First-principles data

crystal	space group	system	method	result
BaPd6Sb4	P-6m2	neutral antimony-on-palladium antisite defect (Sb_Pd) (6-fold site), 33-atom supercell	HSE12	DOS near E_F (about ±0.4 eV) 0.300 states/eV per atom
MoCu5	R-3c	neutral Cu vacancy (next to 9 Cu and 3 Mo), 36-atom cell	DFT-r2SCAN	DOS near E_F (about ±0.4 eV) 0.766 states/eV per atom
SrMg6Al2	P4/mmm	neutral interstitial boron (B_i), 72-atom supercell	OFR2	DOS near E_F (about ±0.4 eV) 0.421 states/eV per atom
paramontroseite VO2	Pnma	La substituting for V, 1 in 8	SOGGA	DOS near E_F (about ±0.4 eV) 0.325 states/eV per atom; spin polarisation near the Fermi level 75.29 %; total magnetic moment per cell 5.999 μ_B; maximum local spin moment 1.598 μ_B